DFT results

Task: estimate the r²SCAN result for Mg8Ir2Bi3 [Cmmm].
Answer: ΔHf -0.2 eV atom⁻¹